Simulation summary

amorphous In-Ga-Zn oxide (In:Ga:Zn = 4:2:3), O atom (of those within 4 Å) whose 1s level changes most at an O vacancy holding one H (charge -1; with two electrons trapped on metals)
functional: DFT-r2SCAN
remark: such values missed their lab check; a learned potential made the glass; most sites may ionize in a larger cell; some sites include a lasting rearrangement of the glass; most sites are probably less stable than at charge +1
magnitude of the ¹⁷O quadrupole coupling constant C_Q (e²qQ/h), mean of 3 sites bonded to 1 In, 1 Ga and 1 Zn: 4.83 MHz

amorphous Ga-Zn-O with Ga:Zn = 2:1, O atom (of those within 4 Å) whose 1s level changes most at an O vacancy holding one H (charge +1)
functional: DFT-r2SCAN
remark: such values missed their lab check; a learned potential made the glass; some sites include a lasting rearrangement of the glass
mean abs(C_Q) of ¹⁷O over 8 sites coordinated by 3 Ga: 5.69 MHz
¹⁷O NMR quadrupolar coupling magnitude abs(C_Q), averaged over the 4 sites with 1 O–Ga and 2 O–Zn bonds each: 5.04 MHz

amorphous In-Ga oxide (In:Ga = 2:1), O atom (of those within 4 Å) whose 1s level changes most at an O vacancy holding one H (charge -1; with two electrons trapped on metals)
functional: LAK on r2SCAN geometries
remark: such values missed their lab check; a learned potential made the glass; most sites may ionize in a larger cell; some sites aren't minima in HSE06; some sites include a lasting rearrangement of the glass; most sites are probably less stable than at charge +1
¹⁷O C_Q magnitude (mean of 23 sites): 3.70 MHz
smallest magnitude of C_Q = e²qQ/h for ¹⁷O among 23 sites: 1.67 MHz
max abs(C_Q) of ¹⁷O over 23 sites: 5.10 MHz
standard deviation (1σ) of the magnitude of the ¹⁷O quadrupolar coupling constant C_Q over 23 sites: 1.18 MHz
¹⁷O NMR quadrupolar coupling magnitude abs(C_Q), averaged over the 7 sites with 2 O–In and 1 O–Ga bonds each: 4.18 MHz
¹⁷O NMR quadrupolar coupling magnitude abs(C_Q), averaged over the 3 sites with 2 O–In and 2 O–Ga bonds each: 3.57 MHz

amorphous Ga-Zn-O with Ga:Zn = 1:5, O atom (of those within 4 Å) whose 1s level changes most at an O vacancy (charge +2)
functional: DFT-r2SCAN
remark: such values missed their lab check; a learned potential made the glass; some sites include a lasting rearrangement of the glass
¹⁷O C_Q magnitude (mean of 29 sites): 3.17 MHz
smallest magnitude of C_Q = e²qQ/h for ¹⁷O among 29 sites: 0.85 MHz
max abs(C_Q) of ¹⁷O over 29 sites: 5.46 MHz
standard deviation (1σ) of the magnitude of the ¹⁷O quadrupolar coupling constant C_Q over 29 sites: 1.23 MHz
¹⁷O NMR quadrupolar coupling magnitude abs(C_Q), averaged over the 5 sites with 1 O–Ga and 2 O–Zn bonds each: 4.66 MHz
¹⁷O NMR quadrupolar coupling magnitude abs(C_Q), averaged over the 12 sites with 1 O–Ga and 3 O–Zn bonds each: 2.93 MHz

amorphous In-Zn oxide (In:Zn = 1:1), O atom (of those within 4 Å) whose 1s level changes most at an O vacancy holding one H (charge -1; with two electrons trapped on metals)
functional: DFT-r2SCAN
remark: such values missed their lab check; a learned potential made the glass; most sites may ionize in a larger cell; some sites aren't minima in HSE06; most sites are probably less stable than at charge +1
¹⁷O NMR quadrupolar coupling magnitude abs(C_Q), averaged over the 4 sites with 1 O–In and 3 O–Zn bonds each: 2.86 MHz

amorphous In-Ga-Zn oxide (In:Ga:Zn = 3:1:2), hydroxyl's O at interstitial H (charge +1)
functional: HSE06 on r2SCAN geometries
remark: such values missed their lab check; a learned potential made the glass; some sites aren't minima in HSE06; some sites include a lasting rearrangement of the glass
¹⁷O C_Q magnitude (mean of 29 sites): 5.46 MHz
smallest magnitude of C_Q = e²qQ/h for ¹⁷O among 29 sites: 2.39 MHz
max abs(C_Q) of ¹⁷O over 29 sites: 6.93 MHz
standard deviation (1σ) of the magnitude of the ¹⁷O quadrupolar coupling constant C_Q over 29 sites: 1.03 MHz
¹⁷O NMR quadrupolar coupling magnitude abs(C_Q), averaged over the 9 sites with 2 O–In and 1 O–Zn bonds each: 5.30 MHz

amorphous phase of In-Ga-Zn-O with 10:1:1 cation stoichiometry, O atom (of those within 4 Å) whose 1s level changes most at an O vacancy holding two H (charge 0)
functional: DFT-r2SCAN
remark: such values missed their lab check; a learned potential made the glass; some sites include a lasting rearrangement of the glass
¹⁷O C_Q magnitude (mean of 7 sites): 3.26 MHz
smallest magnitude of C_Q = e²qQ/h for ¹⁷O among 7 sites: 1.80 MHz
max abs(C_Q) of ¹⁷O over 7 sites: 6.25 MHz
standard deviation (1σ) of the magnitude of the ¹⁷O quadrupolar coupling constant C_Q over 7 sites: 1.72 MHz

amorphous-phase Ga₂O₃, O atom (of those within 4 Å) whose 1s level changes most at an O vacancy holding one H (charge +1)
functional: LAK on r2SCAN geometries
remark: such values missed their lab check; a learned potential made the glass; some sites include a lasting rearrangement of the glass
¹⁷O C_Q magnitude (mean of 24 sites): 5.34 MHz
smallest magnitude of C_Q = e²qQ/h for ¹⁷O among 24 sites: 2.31 MHz
max abs(C_Q) of ¹⁷O over 24 sites: 7.01 MHz
standard deviation (1σ) of the magnitude of the ¹⁷O quadrupolar coupling constant C_Q over 24 sites: 1.00 MHz

amorphous In-Ga-O with In:Ga = 1:1, hydroxyl's O at an O vacancy holding two H (charge +2)
functional: HSE06 on r2SCAN geometries
remark: such values missed their lab check; a learned potential made the glass; some sites aren't minima in HSE06
¹⁷O C_Q magnitude (mean of 8 sites): 6.18 MHz
smallest magnitude of C_Q = e²qQ/h for ¹⁷O among 8 sites: 5.17 MHz
max abs(C_Q) of ¹⁷O over 8 sites: 7.53 MHz
standard deviation (1σ) of the magnitude of the ¹⁷O quadrupolar coupling constant C_Q over 8 sites: 0.91 MHz

amorphous In-Zn-O with In:Zn = 5:1, O atom (of those within 4 Å) whose 1s level changes most at an O vacancy (charge +2)
functional: DFT-r2SCAN
remark: such values missed their lab check; a learned potential made the glass; some sites aren't minima in HSE06; some sites include a lasting rearrangement of the glass
¹⁷O C_Q magnitude (mean of 34 sites): 3.20 MHz
smallest magnitude of C_Q = e²qQ/h for ¹⁷O among 34 sites: 1.29 MHz
max abs(C_Q) of ¹⁷O over 34 sites: 6.65 MHz
standard deviation (1σ) of the magnitude of the ¹⁷O quadrupolar coupling constant C_Q over 34 sites: 1.34 MHz
¹⁷O NMR quadrupolar coupling magnitude abs(C_Q), averaged over the 4 sites with 2 O–In and 1 O–Zn bonds each: 3.54 MHz
mean abs(C_Q) of ¹⁷O over 7 sites coordinated by 3 In: 4.88 MHz

amorphous Ga-Zn-O with Ga:Zn = 1:1, O atom (of those within 4 Å) whose 1s level changes most at an O vacancy (charge 0)
functional: DFT-r2SCAN
remark: such values missed their lab check; a learned potential made the glass; some sites include a lasting rearrangement of the glass
mean abs(C_Q) of ¹⁷O over 4 sites coordinated by 3 Ga: 5.54 MHz
¹⁷O NMR quadrupolar coupling magnitude abs(C_Q), averaged over the 6 sites with 1 O–Ga and 2 O–Zn bonds each: 5.02 MHz
¹⁷O NMR quadrupolar coupling magnitude abs(C_Q), averaged over the 5 sites with 1 O–Ga and 3 O–Zn bonds each: 2.91 MHz

amorphous In-Ga oxide (In:Ga = 3:1), hydroxyl's O at interstitial H (charge +1)
functional: LAK on r2SCAN geometries
remark: such values missed their lab check; a learned potential made the glass; some sites aren't minima in HSE06; some sites include a lasting rearrangement of the glass
¹⁷O C_Q magnitude (mean of 33 sites): 5.58 MHz
smallest magnitude of C_Q = e²qQ/h for ¹⁷O among 33 sites: 3.79 MHz
max abs(C_Q) of ¹⁷O over 33 sites: 7.16 MHz
standard deviation (1σ) of the magnitude of the ¹⁷O quadrupolar coupling constant C_Q over 33 sites: 0.85 MHz
¹⁷O NMR quadrupolar coupling magnitude abs(C_Q), averaged over the 9 sites with 2 O–In and 1 O–Ga bonds each: 5.50 MHz
mean abs(C_Q) of ¹⁷O over 17 sites coordinated by 3 In: 5.43 MHz